First-principles data

ilmenite NiTiO3 (space group R-3), at 8 GPa by PBEsol+DMFT => maximum long-time d-shell magnetic moment in the paramagnetic phase 1.828 μB, max. instantaneous d moment 1.881 μB